Calculated properties

* In3GaAl2N6 (space group P1): DFT (PBEsol) energy relative to the Pm order with 50% unlike pairs 0.059 meV/atom